| crystal | case | theory | remark | one third of the trace of the optical dielectric tensor |
|---|---|---|---|---|
| tetragonal (P42/nmc) ZrO2 with Er on 6.25% of the cation sites and compensating vacancies on 1.56% of the O sites | clamped to the polar phase's (001) plane at -2% biaxial strain, in its own lowest orientation, one quasi-random Zr30Er2O63 cell | r2SCAN | not checked against measurements | 5.03 |
| P42/nmc tetragonal HfO<sub>2</sub>, La on 12.5% of cation sites, compensating O vacancies on 3.12% of O sites | Hf<sub>28</sub>La<sub>4</sub>O<sub>62</sub> SQS supercell, one configuration, matched to the polar phase's (111) plane at +2% biaxial strain, own lowest-energy orientation | r2SCAN | not checked against measurements; the tetragonal cell is distorted, and is tetragonal only on average | 4.62 |
| monoclinic P21/c HfO<sub>2</sub> co-doped with In (3.12%) and Nb (3.12%) on the cation sublattice | zero stress, one Hf<sub>30</sub>InNbO<sub>64</sub> special quasirandom structure (SQS) | r2SCAN | not checked against measurements | 4.60 |
| P21/c Hf<sub>0.5</sub>Zr<sub>0.5</sub>O<sub>2</sub> co-doped with 6.25% Y and 6.25% Gd on the cation sublattice, charge-compensated by vacancies on 3.12% of O sites | zero stress, one Hf<sub>14</sub>Zr<sub>14</sub>Y<sub>2</sub>Gd<sub>2</sub>O<sub>62</sub> special quasirandom structure (SQS) | PBEsol | not checked against measurements | 4.97 |